Computed values

- V6Cu3Ag (space group Amm2), +2% biaxial strain in the (100) plane: r²SCAN a 4.231 Å, b-axis lattice constant 4.387 Å, unit-cell edge length c 14.51 Å, density ρ 7.450 g/cm³, ⟨d_NN⟩ 2.539 Å, shortest Ag nearest-neighbour distance 2.561 Å